Calculated properties

| Formula | Case | Functional | Remark | Result |
|---|---|---|---|---|
| [Cd(C₂H₈N₂)(H₂O)₄]²⁺ complex in water | octahedral, singlet, ligand bound by 2 amine N; ligand, in any protonation state: ethylenediamine | ωB97M-V/SMD//B3LYP-D4 with no outer waters | - | partial charge on Cd from IAO population analysis 1.55 e; intrinsic atomic orbital charge on the ethylenediamine ligand 0.22 e; average intrinsic atomic orbital (IAO) charge per coordinated water molecule 0.06 e; IAO charge on the most positive H 0.431 e |
| aqueous [CdF(OH)(H2O)3] | distorted trigonal bipyramidal, singlet | ωB97M-V/SMD//B3LYP-D4 with no outer waters | a structure keeps a stray imaginary mode | partial charge on Cd from IAO population analysis 1.57 e; IAO-derived charge of ligand F -0.88 e; average intrinsic atomic orbital (IAO) charge per coordinated water molecule 0.05 e; hydroxo ligand charge q(OH) from IAO population analysis -0.83 e; IAO charge on the most positive H 0.428 e |
| [Cd(C₃H₄N₂)(H₂O)₅]²⁺ complex in water | octahedral, singlet, ligand bound by 1 ring N, protonated at ring N; ligand, in any protonation state: imidazole | ωB97M-V/SMD//B3LYP-D4 with no outer waters | - | partial charge on Cd from IAO population analysis 1.58 e; intrinsic atomic orbital charge on the imidazole ligand 0.13 e; average intrinsic atomic orbital (IAO) charge per coordinated water molecule 0.06 e; IAO charge on the most positive H 0.431 e |